DFT results

vdW-DF gives PbAs₂O₆ (P3̄1m, No. 162) a compression modulus of 97 GPa.
DFT (PBEsol) gives SrCaO2 (P4/mmm) a formation energy from the elements of -2.90 eV per atom.
r2SCAN+rVV10 predicts that Zr₄HfC₂N₃ (R3̄m, No. 166) (+1.2% uniaxial strain along [0001]) has a density of electronic states g(E) within roughly 0.2 eV on either side of the Fermi level of 0.238 states/eV per atom.
HSE06@PBE gives a sheet of Re₃Te₂Se₂Br (+0.5% biaxial strain in its plane) a theoretical bandgap of 1.56 eV.